Calculations on a neutral Mn-on-Bi antisite in CaMn₂Bi₂ (P3̄m1, No. 164) (30-atom supercell) with r2SCANh (remark: doubtful: the moment doesn't fit the electron count, so bands are partly filled on this k-mesh) yield a calculated max. energy gap near EF of 0.250 eV, a calculated ε(lowest unoccupied) − ε(highest occupied) of 0.000 eV, a total spin moment per cell of 5 μ_B and a largest single-site spin moment (m_max) of 4.418 μ_B.

Calculations on Cd4Sn4SeS5Te2 (I4mm) with r2SCAN yield a calculated electronic band gap of 0.00 eV.

Calculations on the (110) facet of MoPt₄ (I4/mmm, No. 139) (5.8-Å-thick slab) with r2SCAN yield a WF of 5.25 eV.

With r2SCAN, we obtain for the (110) facet of TiRu₃RhAl₃ (P4mm, No. 99) (8.5-Å-thick slab) a surface energy γ of 2.44 J/m2.

With PBEsol, we obtain for the (112̄0) facet of CsTlTe (P3m1, No. 156) (14.9-Å-thick slab) a surface energy γ of 0.12 J/m2.

Calculations on Bi substituting for Se in PdSiS2Se (C2/m) (1 in 6) with SOGGA yield a total spin moment per cell of 0.999 μ_B and a largest single-site spin moment (m_max) of 0.170 μ_B.

Calculations on Co₅Cu₇ (Cmmm, No. 65) with PBEsol yield a N(E) within ~0.4 eV of EF of 0.900 states/eV per atom, a spin polarization around the Fermi energy of -60.86 % and a largest single-site spin moment (m_max) of 1.632 μ_B.

With r2SCAN, we obtain for a neutral In vacancy (next to 3 N) in In5N2PAs2 (Imm2) (30-atom cell) a maximum host-atom displacement of 0.481 Å.

With PBEsol, we obtain for the (110) surface of Ti4Co5Ag (P4/mmm) (6.3 Å film) a WF of 4.44 eV.

With rev-vdW-DF2, we obtain for RhSb3Se4S4 (C2/m) a formation enthalpy of -0.29 eV atom⁻¹.

With PBEsol, we obtain for the (110) facet of Rb₂AgRhCl₆ (Fm3̄m, No. 225) (10.5-Å-thick slab) a CBM depth below vacuum of 5.71 eV.

With HSE06+D3(BJ), we obtain for Se₂S (P2₁, No. 4) a calculated max. energy gap near EF of 2.245 eV and a calculated ε(lowest unoccupied) − ε(highest occupied) of 2.245 eV.

With PBEsol, we obtain for a neutral N vacancy defect (site 2 of 8) in Sc₃GaAl₄N₈ (Cm, No. 8) (32-atom supercell) (remark: doubtful) a calculated max. energy gap near EF of 0.824 eV.

Calculations on a Hg substitutional on In (site 6 of 7) in In₇GaAs₆Sb₂ (Pm, No. 6) (1 out of 14) with r2SCAN yield a lattice parameter a of 10.71 Å, a length of lattice vector b of 4.308 Å, a c-axis lattice parameter of 10.72 Å, a mean dopant-site bond length (CN = 4) of 2.661 Å and an atomic volume change ΔΩ/Ω0 of -0.418 %.

With HSE06, we obtain for the (001) surface of AmI2 (P21/c) (7.6 Å film) a CBM depth below vacuum of 3.69 eV.

Calculations on a neutral Ga vacancy defect in YbGa₂Al₂ (I4/mmm, No. 139) (25-atom supercell) with PBEsol yield a N(E) within ~0.4 eV of EF of 1.520 states/eV per atom.

With PBEsol, we obtain for RuNi₂Cu (R3m, No. 160) (remark: without LO-TO splitting) a highest optical phonon frequency at Γ of 293 cm⁻¹.

Calculations on a Pd substitutional on Al in rhombohedral perovskite lanthanum aluminium oxide (1 out of 8) with r2SCAN+rVV10 yield a total spin moment per cell of 1 μ_B and a largest single-site spin moment (m_max) of 0.648 μ_B.

With TM, we obtain for MgTl₂SiTe₄ (I4̄2m, No. 121) a harmonic average of the effective mass of holes over crystal directions of 0.539 mₑ.

With PBEsol, we obtain for a K substitutional on Rb in vacancy-ordered double perovskite rubidium hexachlorostannate(IV) (Fm3̄m, No. 225) (1 out of 8) a lattice parameter a of 10.08 Å, a mean dopant-site bond length (CN = 12) of 3.547 Å and an atomic volume change ΔΩ/Ω0 of -0.432 %.

With MACE-MPA-0 (machine-learned potential), we obtain for the (110) surface of Zr4PtCu (P4/mmm) (7.0 Å film) a surface energy γ of 1.56 J/m2.

Calculations on a Si substitutional on S in 1T-platinum disulphide (P3̄m1, No. 164) (1 out of 18) with HSE06+D3(BJ) yield a calculated ε(lowest unoccupied) − ε(highest occupied) of 0.107 eV and a calculated max. energy gap near EF of 0.255 eV. Experimentally, undoped PtS2 (P-3m1) has a band gap of 0.95 eV.

Calculations on TaV₃Pt₈Ni₄ (I222, No. 23) with MACE-MPA-0 (machine-learned potential) yield a speed of sound (shear waves, polycrystal) of 2.562 km s⁻¹ and an elastic-constant Debye temperature TD of 353.2 K.

Calculations on an Au substitutional on Ti (15-fold site) in hexagonal pentatitanium trisilicide (1 out of 20) with r2SCAN yield a N(E) within ~0.4 eV of EF of 0.648 states/eV per atom.